Computed values

When MoFe2O4 in C2/m is calculated with r2SCAN+U, the centroid of the Fe-projected phonon DOS is 237 cm-1, the centroid of the Mo-projected phonon DOS is 218 cm-1 and the centroid of the O-projected phonon DOS is 434 cm-1. We ran r²SCAN on Al5AgS8 in F-43m and found that its largest longitudinal component of the piezoelectric stress tensor in any direction is 0.23 C m⁻², its maximum d_33 over all directions is 2.1 pC/N, its maximum piezoelectric strain constant in shear is 3.7 pC/N, its abs(d_h) is 0.0 pC/N, its maximum longitudinal g coefficient is 21.7 mV m/N and its largest squared thickness coupling factor is 0.3 %. We ran r2SCAN+SOC on electrons in AgBiMo2O8 in I-4 and found that its S (600 K, doping 1e+18 cm⁻³) is -710 μV K⁻¹, its S (600 K, doping 1e+19 cm⁻³) is -512 μV K⁻¹, its S (600 K, doping 1e+20 cm⁻³) is -316 μV K⁻¹ and its S (600 K, doping 1e+21 cm⁻³) is -137 μV K⁻¹. When TbTaO4 in P2/c (at 300 K) is calculated with r²SCAN, the phonon frequency below which 50% of the heat is carried is 64 cm-1 and the phonon frequency below which 90% of the heat is carried is 265 cm-1.